Calculated properties

crystal  space group  theory  result
monoclinic TiTe3  P2_1/m  vdW-DF-cx  total magnetic moment per atom 0.0 μB per atom
rhombohedral BeNiAl4O8  R-3m  r2SCAN+U  bulk modulus 219 GPa